Simulation summary

hexagonal ScO (space group P6$_{3}$/mmc); DFT (r2SCAN); enthalpy of formation: -3.1 eV atom⁻¹
mullite-type Bi$_{2}$Al$_{4}$O$_{9}$; r2SCAN+rVV10; enthalpy of formation: -2.7 eV atom⁻¹